Computed values

Crystal  Symmetry  System  Functional  Remark  Isotropic component of the phosphorus-31 hyperfine tensor [MHz]  ³¹P dipolar HFC A_dip (A∥ = A_iso + 2A_dip) [MHz]
zinc-blende GaP  F-43m  Hg on Ga's site, charge 0, spin 1/2, about Cs symmetry, nucleus: P with 4 Ga at 2.36 to 2.37 Å, 3.76 Å from the atom with the most spin, mean of 2 alike  DD-PBE0 on HSE06 geometries  probably depends on the cell's size; sensitive to the k-mesh; the isotropic part lacks core polarization  12.6  16.3
zinc-blende InP  -  O–H defect pair (O_P–Hᵢ), charge +1, spin 1/2, about C3v symmetry, nucleus: P with 4 In at 2.55 to 2.56 Å, 8.11 Å from the atom with the most spin, mean of 3 alike  HSE  this charge is never the stable one; the isotropic part lacks core polarization  29.2  4.53